Computed values

Ni2Bi3 [R-3c] | r²SCAN, with independent particles | extinction coefficient κ of the film at a wavelength of 193 nm: 1.90 | Re(ñ) of the film at 193 nm: 0.95 | absorber thickness for OD = 3 at λ = 193 nm: 60 nm
Ruddlesden-Popper Ca₃Ti₂O₇ | r²SCAN with the gap of HSE06, with independent particles | extinction coefficient κ of the film at a wavelength of 193 nm: 1.25 | Re(ñ) of the film at 193 nm: 1.87